First-principles data

ordered La2Pt2Mg0.5Cd0.5 (space group C2/m, monoclinic) | WC (remark: doubtful: it includes the strain energy of another functional's geometry) | energy relative to the composition-weighted average of La2Pt2Mg and La2Pt2Cd in their Immm forms -3.884 meV/atom